Crystal	Space group	System	Theory	Result
Pd<sub>4</sub>Au<sub>3</sub>	-	slab cut parallel to the (001) plane, about 10 Å thick ({110} on the underlying cubic axes), with Pt for the outermost Pd	DFT-LDA	vacuum work function 5.6 eV
CaMnCl4	P2/m	sheet, 2 layers	rVV10	energy of cleavage 0.2 J/m^2